formula	space group	system	functional	result
hexagonal Li3Sb	P63/mmc	at 300 K	DFT-r2SCAN	phonon thermal conductivity in the a direction inside one 100 nm grain 2.3 W m-1 K-1; lattice contribution to the thermal conductivity along b within one grain of size 100 nm 2.3 W m-1 K-1; c-axis lattice thermal conductivity of a single 100 nm grain 2.0 W m-1 K-1
tetragonal ZnBeSe2	#122	-	DFT-r2SCAN	n_o 2.460; n_c 2.427
rhombohedral NaErSe2	#166	-	DFT-r2SCAN	single-axis rms displacement u_rms (Na, 298 K) 0.138 Å; single-axis rms displacement u_rms (Er, 298 K) 0.091 Å; single-axis rms displacement u_rms (Se, 298 K) 0.092 Å
monoclinic K2CdP2O7	#15	CB electrons	HSE06 + SOC	Seebeck coefficient at 300 K and a carrier concentration of 1e+18 cm⁻³ -407 μV K⁻¹; Seebeck coefficient at 300 K and a carrier concentration of 1e+19 cm⁻³ -216 μV K⁻¹; Seebeck coefficient at 300 K and a carrier concentration of 1e+20 cm⁻³ -70 μV K⁻¹